Calculated properties

When the decomposition of surface-bound MoOCl<sub>4</sub> to surface-bound MoCl<sub>4</sub> and O on Mo(321) already carrying 10.8 O adatoms per nm² (slab cell with a surface area of 1.11 nm²) is calculated with r²SCAN+rVV10//rev-vdW-DF2 (remark: the same calculation in rev-vdW-DF2 missed its lab check on clean surfaces' barriers; the layer rearranges into a higher form than its reference, and a lower one may exist; the barrier may be far too high, as the top wasn't joined to the reactant; no saddle, as the path falls straight to the products), the E<sub>a</sub>,app along the proposed path (gas-phase reactant as reference) is -3.29 eV.